With PET-OMat-S (machine-learned potential), we obtain for the (001) facet of Co2Pd3Ni4 (space group C2/m, No. 12) (22.0 Å film) a specific surface energy of 1.94 J/m^2.
With optB88-vdW, we obtain for CoInSn (space group P4/mbm, No. 127) (remark: doubtful: it includes the strain energy of another functional's geometry) an E_form of -0.01 eV per atom.
With OFR2, we obtain for the (100) facet of IrPdGe2 (space group Pmn21, No. 31) (5.4 Å film) a workfunction of 4.64 eV.
Calculations on Fe_Rh (site 2 of 2) in RhSi3As2 (space group P1, No. 1) (1 in 6) with r²SCAN yield a calculated largest eigenvalue gap in the neighborhood of the Fermi level of 0.453 eV and a calculated E_LUMO − E_HOMO of 0.453 eV.